Calculated properties

## gaseous Mo(PMe3), name: (trimethylphosphine)molybdenum
binary-encounter-Bethe (BEB) theory on Hartree-Fock orbitals with an ωB97M-V threshold results
remark: not checked against measurements; Hartree-Fock's electronic state may differ from DFT's; a ground state's spin is unsure
total cross section for ionization by electron impact at 8 eV: 1.87 Å²
total cross section for ionization by electron impact at 10 eV: 3.18 Å²
total cross section for ionization by electron impact at 12 eV: 4.57 Å²
total cross section for ionization by electron impact at 15 eV: 6.59 Å²
total cross section for ionization by electron impact at 20 eV: 10.3 Å²
total cross section for ionization by electron impact at 30 eV: 15.2 Å²

## gaseous YF, name: yttrium monofluoride
binary-encounter-Bethe (BEB) theory on Hartree-Fock orbitals with an ωB97M-V threshold results
remark: not checked against measurements; Hartree-Fock's electronic state may differ from DFT's
total cross section for ionization by electron impact at 8 eV: 0.940 Å²
total cross section for ionization by electron impact at 10 eV: 2.21 Å²
total cross section for ionization by electron impact at 12 eV: 3.16 Å²
total cross section for ionization by electron impact at 15 eV: 4.11 Å²
total cross section for ionization by electron impact at 20 eV: 5.14 Å²
total cross section for ionization by electron impact at 30 eV: 6.11 Å²